Task: estimate the MACE-MPA-0+D3(BJ) (machine-learned potential) result for Be2HgS6Zn3 (P3m1, trigonal).
Answer: bulk modulus K 80 GPa

Task: estimate the PBEsol result for Hg2SSe (P3m1, trigonal) (+2.4% biaxial strain in the (0001) plane, other dimensions held).
Answer: average nearest-neighbor distance 2.620 Å, minimum first-shell distance around Hg 2.590 Å and largest Hg–ligand distance in the first coordination shell 2.707 Å

Q: What does B3LYP give for AlBi2FeO6 (R3, rhombohedral) (+1.5% biaxial strain in the (0001) plane)?
A: The maximum spin magnetic moment on a single atom is 4.117 μ_B.

Task: estimate the PBEsol result for GeRu (Pm-3m, cubic) (-2.4% uniaxial strain along [001]).
Answer: ρ 10.83 g/cm3, average nearest-neighbor distance 2.587 Å, minimum first-shell distance around Ge 2.587 Å, largest Ge–ligand distance in the first coordination shell 2.587 Å and mean strain normal to the load axis 0.586 %

Q: What does r²SCAN give for Nb4CN3 (P3m1) (P3m1 order with 25% unlike pairs)?
A: The formation enthalpy is -0.99 eV/atom.

Task: estimate the AM05 result for AsCu3 (P63/mmc, hexagonal).
Answer: calculated bandgap 0.00 eV

Task: estimate the rev-vdW-DF2 result for MoSe4W (P-3m1, trigonal) (remark: doubtful).
Answer: harmonic average of the effective mass of holes over crystal directions 1.021 m₀

Task: estimate the GLLB-SC result for PbSeTe5Zn5 (P3m1, trigonal).
Answer: harmonic average of the effective mass of holes over crystal directions 0.317 m₀